First-principles data

Formula  Symmetry  System  Method  Remark  Result
NiRu5Ge3Si3  Imm2  ε_[010] = +2.4%, uniaxial  PBEsol+SOC  -  DOS near EF (about ±0.4 eV) 0.425 states/eV per atom
ordered W0.75Mo0.25Fe2  P3m1  (10-10) biaxial strain, ε∥ = +2%, ε⊥ = 0  PBE  doubtful  DOS near EF (about ±0.4 eV) 1.138 states/eV per atom; spin polarization near EF 9.53 %; largest single-site spin moment (m_max) 1.595 μ_B; energy relative to the unstrained structure 15.94 meV per atom; mean in-plane normal stress in the tension-positive convention 10.18 GPa
ordered Zr0.5Ti0.5VCo2Si2  Pm  -  PBEsol  -  DOS near EF (about ±0.4 eV) 0.815 states/eV per atom
BiGa  P4/nmm  at the lattice parameters of InBi  PBE  -  DOS near EF (about ±0.4 eV) 0.433 states/eV per atom
Ta3HfO8  C2/m  -  PBEsol  -  DOS near EF (about ±0.4 eV) 0.430 states/eV per atom
ordered In0.5Ga0.5S  I4/mcm  initialized in the P4/ncc phase  LDA  doubtful  DOS near EF (about ±0.4 eV) 0.094 states/eV per atom
Fe3CoPt3Ni5  Pmm2  +3% biaxial strain in the (001) plane, other dimensions held  PBE  -  DOS near EF (about ±0.4 eV) 0.837 states/eV per atom; spin polarization near EF -56.56 %; largest single-site spin moment (m_max) 3.121 μ_B
NiCo2O4  Fd-3m  -  r2SCAN  -  DOS near EF (about ±0.4 eV) 0.420 states/eV per atom; spin polarization near EF -99.23 %; largest single-site spin moment (m_max) 1.551 μ_B
Zr2Ta  P3m1  -  r2SCAN+rVV10  -  DOS near EF (about ±0.4 eV) 1.276 states/eV per atom
W2SO9  Cmmm  at p = 6 GPa  BLYP  -  DOS near EF (about ±0.4 eV) 0.205 states/eV per atom
Ir2Al9  P21/c  -3.6% uniaxial strain along [001]  LDA  -  DOS near EF (about ±0.4 eV) 0.216 states/eV per atom
Nb5ZrN6  R32  under biaxial strain of +3% in the (10-10) plane  optB88-vdW  doubtful: the average over energy may be far from the value at the Fermi level itself, and can even change the other way  DOS near EF (about ±0.4 eV) 0.294 states/eV per atom
Sn5Li13  P-3m1  at p = 3 GPa  r2SCAN+D3(BJ)-ATM  -  DOS near EF (about ±0.4 eV) 0.164 states/eV per atom
C14 ScFe2  P63/mmc  +2% biaxial strain in the (0001) plane  TPSS  -  DOS near EF (about ±0.4 eV) 0.895 states/eV per atom; spin polarization near EF 1.53 %; largest single-site spin moment (m_max) 1.721 μ_B
MoTiN2  P-6  ε_[11-20] = +2%, uniaxial  r2SCAN  doubtful  DOS near EF (about ±0.4 eV) 0.213 states/eV per atom
Hf8C3N3  C2/m  under biaxial strain of -2% in the (001) plane  r2SCAN  -  DOS near EF (about ±0.4 eV) 0.410 states/eV per atom; energy relative to the unstrained structure 13.94 meV per atom; mean in-plane normal stress in the tension-positive convention -8.727 GPa
Nb5TaN6  Cm  -  SCAN  -  DOS near EF (about ±0.4 eV) 0.180 states/eV per atom
W3NbSe8  Pmm2  -  LDA  doubtful  DOS near EF (about ±0.4 eV) 0.267 states/eV per atom
ordered As2Se0.5S0.5  Pc  -  r2SCAN  doubtful  DOS near EF (about ±0.4 eV) 0.296 states/eV per atom
HfTiN2  C2  +2.4% biaxial strain in the (001) plane  r2SCAN  -  DOS near EF (about ±0.4 eV) 0.389 states/eV per atom
Co8NbTi3  R3m  -  r2SCAN  -  DOS near EF (about ±0.4 eV) 1.309 states/eV per atom
ordered AuIn1.25Ga0.75  P-43m  -  PBEsol  -  DOS near EF (about ±0.4 eV) 0.326 states/eV per atom
TiC  Immm  at the lattice parameters of TiB  PBEsol  -  DOS near EF (about ±0.4 eV) 0.168 states/eV per atom
Al4Cu3Ag3La2  Amm2  +1.6% [010] uniaxial strain, lateral dimensions fixed  PBE+D3(BJ)  -  DOS near EF (about ±0.4 eV) 0.441 states/eV per atom
Zr2CN  Fmmm  -  PBEsol  -  DOS near EF (about ±0.4 eV) 0.235 states/eV per atom
HfWSi4  P2/c  -  BLYP  -  DOS near EF (about ±0.4 eV) 0.307 states/eV per atom
SnInAg9Au  P4mm  ε_[001] = -2%, uniaxial  PBE  -  DOS near EF (about ±0.4 eV) 0.292 states/eV per atom; energy relative to the unstrained structure 0.879 meV per atom; longitudinal stress in uniaxial tension (+) or compression (−) -0.766 GPa
Li4CTe6O  P-62m  -  RPBE  doubtful  DOS near EF (about ±0.4 eV) 0.408 states/eV per atom
HfW2TiO8  P2/m  +2.4% biaxial strain in the (001) plane  PBEsol  -  DOS near EF (about ±0.4 eV) 0.572 states/eV per atom; energy relative to the unstrained structure 9.850 meV per atom; mean in-plane normal stress in the tension-positive convention 5.774 GPa
ordered PtNiGe0.25Si1.75  Pm  under biaxial strain of -1.2% in the (001) plane  PBE  -  DOS near EF (about ±0.4 eV) 0.317 states/eV per atom; energy relative to the unstrained structure 4.015 meV per atom; mean in-plane normal stress in the tension-positive convention -3.794 GPa
Nb3AsP2  Cm  Cm ordering, 42% unlike pairs  TPSS  -  DOS near EF (about ±0.4 eV) 0.271 states/eV per atom
CdCoO2  Pmc21  spins alternating (100) planes  PBEsol  doubtful  DOS near EF (about ±0.4 eV) 0.531 states/eV per atom